Calculated properties

## Cs2NaIrCl6 in Fm-3m, no. 225, -0.8% [110] uniaxial strain
r2SCAN meta-GGA results
energy difference ΔE with respect to the unstrained lattice: 0.193 meV per atom
uniaxial tensile stress (negative in compression): -0.285 GPa

## Na2Pd3O4 in Immm, -2% uniaxial strain along [001]
optPBE-vdW results
energy difference ΔE with respect to the unstrained lattice: 1.925 meV per atom
uniaxial tensile stress (negative in compression): -2.277 GPa

## Ga2S2Te in I41md, no. 109, +0.75% biaxial strain parallel to (110)
r2SCAN meta-GGA results
energy difference ΔE with respect to the unstrained lattice: 0.526 meV per atom
⟨σ_∥⟩ (tension positive): 0.428 GPa

## MgCdSnS3 in P3m1, +1% biaxial strain in the (11-20) plane
r2SCAN meta-GGA results
energy difference ΔE with respect to the unstrained lattice: 1.627 meV per atom
⟨σ_∥⟩ (tension positive): 1.228 GPa

## ZrSHCl in R3m, no. 160, -2.4% [1-100] uniaxial strain
rVV10 results
energy difference ΔE with respect to the unstrained lattice: 4.847 meV per atom
uniaxial tensile stress (negative in compression): -3.785 GPa

## Ag2O3 (silver(III) oxide) in Fdd2, no. 43, +3% [001] uniaxial strain
vdW-DF2 results
energy difference ΔE with respect to the unstrained lattice: 1.261 meV per atom
uniaxial tensile stress (negative in compression): 0.817 GPa

## rutile tin dioxide in P42/mnm, no. 136, +1% biaxial strain parallel to (100)
optB88-vdW results
energy difference ΔE with respect to the unstrained lattice: 1.840 meV per atom
⟨σ_∥⟩ (tension positive): 2.460 GPa

## 3C-SiC in F-43m, +0.75% shear strain between [110] and [001]
GFN1-xTB (tight binding) results
energy difference ΔE with respect to the unstrained lattice: 0.347 meV per atom
shear component of the stress tensor: 1.327 GPa

## Ge3SeTe2 in P3m1, no. 156, -1.2% biaxial strain parallel to (0001)
DFT (PBEsol) results
energy difference ΔE with respect to the unstrained lattice: 2.398 meV per atom
⟨σ_∥⟩ (tension positive): -1.313 GPa

## CdZnSSe in R3m, no. 160, -1.5% [0001] uniaxial strain
DFT (PBEsol) results
energy difference ΔE with respect to the unstrained lattice: 1.557 meV per atom
uniaxial tensile stress (negative in compression): -1.304 GPa

## In3Al2P4Sb in R3m, no. 160, +4.5% biaxial strain parallel to (0001)
GFN1-xTB (tight binding) results
energy difference ΔE with respect to the unstrained lattice: 34.62 meV per atom
⟨σ_∥⟩ (tension positive): 4.668 GPa

## ordered HgSe0.8Te0.2 in R3m, no. 160, +2.4% [0001] uniaxial strain
r2SCAN meta-GGA results
energy difference ΔE with respect to the unstrained lattice: 3.066 meV per atom
uniaxial tensile stress (negative in compression): 1.353 GPa